DFT results

1. Pb2SnTiO6 (space group R3m), -1.6% uniaxial strain parallel to [0001]: LDA harmonic mean of the directional hole effective masses 0.797 mₑ
2. Ag2CO3 (silver carbonate) (space group C2/c), in the unit cell of K2CO3: r²SCAN+D3(BJ) (remark: doubtful) harmonic mean of the directional hole effective masses 6.811 mₑ
3. WSeTe (space group P-6m2), +1.5% biaxial strain in the (0001) plane: rev-vdW-DF2 harmonic mean of the directional hole effective masses 0.612 mₑ, strain energy 5.947 meV per atom, direction-averaged in-plane stress σ_ip (positive for tension) 2.641 GPa
4. LiMgP (space group P4/nmm): GGA-PBE harmonic mean of the directional hole effective masses 0.569 mₑ
5. Pb3ZrTi2O9 (space group Pm), -0.5% uniaxial strain parallel to [010]: GGA-PBEsol (remark: doubtful) harmonic mean of the directional hole effective masses 0.514 mₑ
6. Pb2GaNbO6 (space group Amm2): GGA-PBEsol harmonic mean of the directional hole effective masses 0.542 mₑ, arithmetic mean of the Voigt and Reuss shear moduli 44.78 GPa, polycrystalline Young's modulus (Hill) 120.2 GPa
7. TlInSeTe (space group Ima2), +2% (010) biaxial strain: GGA-PBEsol harmonic mean of the directional hole effective masses 0.337 mₑ, strain energy 3.464 meV per atom, direction-averaged in-plane stress σ_ip (positive for tension) 1.031 GPa
8. SnSi5Ge6 (space group C2): GGA-PBEsol harmonic mean of the directional hole effective masses 0.131 mₑ, arithmetic mean of the Voigt and Reuss shear moduli 51.63 GPa, polycrystalline Young's modulus (Hill) 126.1 GPa, isotropic Poisson ratio (VRH) 0.221, empirical-model Hv 7.797 GPa